DFT results

With r2SCAN meta-GGA, we obtain for GaGe (Cm) a cell volume per atom of 21.0 Å³ per atom.
Calculations on ordered RuGa<sub>0.5</sub>Al<sub>0.5</sub> (P4/mmm) with revTPSS yield a cell volume per atom of 13.3 Å³ per atom.
Calculations on WPt<sub>2</sub>Cu (P4/mmm) ((100) plane strained biaxially by -0.75%) with HSE06 hybrid DFT yield a cell volume per atom of 14.2 Å³ per atom.
Calculations on ordered Sn<sub>0.5</sub>Ge<sub>0.5</sub> (F-43m) ((110) plane strained biaxially by -1.5%) with mBEEF yield a cell volume per atom of 28.1 Å³ per atom.
With DFT (PBEsol), we obtain for ordered HgS<sub>0.6</sub>Te<sub>0.4</sub> (I-4m2) a cell volume per atom of 28.8 Å³ per atom.
With DFT-LDA, we obtain for MgCd2S3 (P3m1) a cell volume per atom of 23.2 Å³ per atom.
Calculations on Cd<sub>2</sub>Hg<sub>2</sub>S<sub>3</sub>Te (Pc) with r2SCAN+D4 yield a cell volume per atom of 27.5 Å³ per atom.
With optPBE-vdW, we obtain for Ta6MoRh (Cmmm) a cell volume per atom of 17.4 Å³ per atom.